DFT results

Compound; Space group; Case; Functional; Remark; Result
β-Si3N4; P63/m; B on Si's site next to C on Si's site, net spin 2 μB at charge +1 and 1 μB at charge 0, in a metastable form at charge 0; HISS; such values missed their lab check; "vertical emission energy for radiative capture of an electron by the defect in charge state +1 4.11 eV; E_opt (vertical), electron photoionization to the conduction band from charge 0 6.41 eV; vertical luminescence energy for valence-band hole capture, initial defect charge 0 0.21 eV; vertical optical transition energy for hole ionization at q = +1 2.52 eV"
bare monoclinic ZrO2(001) slab; -; "etch step *ZrBr + HBr(g) → *ZrBr-Br + H (on 1 O), where Br is shared with Zr (HBr splitting its H-Br bond; once the site has reacted with 1 HBr), 1.07 nm² supercell"; RPBE//r²SCAN+rVV10; "not checked against measurements; a lower path may exist; the saddle may be that of another motion; the surface is metastable, as it has a lower form"; "activation energy from the adsorbed state 0.06 eV; barrier height relative to the separated reactants 0.18 eV; activation energy of the reverse reaction 0.47 eV; overall Ea (max. rise from any state to a later state) 0.18 eV"
surface dissociation step NH3* + * → NH2* + H* on Al/Ru-terminated RuAl(110); -; -; RPBE//rev-vdW-DF2; not checked against measurements; surface reaction energy ΔE, each adsorbate in its own cell -0.06 eV
a-In–Ga–Zn–O with cation ratio In:Ga:Zn = 2:1:1; -; O atom (neighbours Ga at 1.86 Å (which has 5 O), Ga at 1.88 Å (5 O), Zn at 2.10 Å (4 O), In at 2.14 Å (6 O)), defect-free, melt-quenched sample 8, broadened by 1 eV, energy scale aligned to the experimental peak of ZnO; LAK with a full core hole on r²SCAN geometries; "not checked against measurements; a learned potential made the glass"; "O K-edge XAS peak cross-section (1st of 2 peaks) 0.81 Mb; maximum cross-section σ_max of O K-edge absorption peak 2 of 2 1.22 Mb"
a-In–Ga–Zn–O with cation ratio In:Ga:Zn = 4:1:1; -; "O atom (bonded to 3 In; to 4 In without the defect; 2.35 Å from the defect) at an O vacancy (charge +2; the missing O was bonded to 4 In; nearest metals In at 2.0 Å, In at 2.6 Å, In at 2.6 Å, In at 2.7 Å and In at 3.6 Å)"; HSE06 on r²SCAN geometries; "such values missed their lab check; a learned potential made the glass; includes a lasting rearrangement of the glass"; NQCC C_Q for ¹⁷O 2.83 MHz
the gas-phase dissociative electron attachment e⁻ + Mn(SiH3)(CO)4 → Mn(SiH3)(CO)3⁻ + CO; -; -; B2GP-PLYP-D3(BJ)//ωB97X-D3(BJ); "not checked against measurements; the double hybrid and the other functionals disagree; a ground state's spin is unsure"; thermochemical reaction threshold ΔE(0 K) 0.98 eV
hydroxylated α-Al2O3(0001), with 15.3 bridging OH per nm²; -; reaction O-H* + AlMe2Cl → O-AlMe2* + HCl (first ligand exchange), 1.37 nm² surface cell; transition-state theory on r²SCAN+rVV10; "this method missed its lab check on barriers; a lower path may exist; the products lie above the transition state; the saddle may be that of another motion"; "base-10 logarithm of the forward reaction rate constant (s⁻¹) from the adsorbed complex at 100 °C -3.0; base-10 logarithm of the forward reaction rate constant (s⁻¹) from the adsorbed complex at 200 °C 0.5; base-10 logarithm of the forward reaction rate constant (s⁻¹) from the adsorbed complex at 300 °C 2.9; base-10 logarithm of the forward reaction rate constant (s⁻¹) from the adsorbed complex at 400 °C 4.5"
aqueous [Ce(C2H5O7P2)(OH)(H2O)4] complex; -; "dodecahedral, singlet, ligand bound by 3 phosphoryl O, protonated at alcohol O and phosphoryl O; ligand, in any protonation state: 1-hydroxyethane-1,1-diphosphonate"; B3LYP-D4/C-PCM with no outer waters; -; "shortest phosphoryl O–Ce bond 2.318 angstrom; longest Ce–O(phosphoryl) bond length 2.416 angstrom; Ce–O(hydroxo) bond length 2.107 angstrom; shortest Ce–O(aqua) bond length 2.516 angstrom; maximum Ce–O(water) bond length 2.564 angstrom"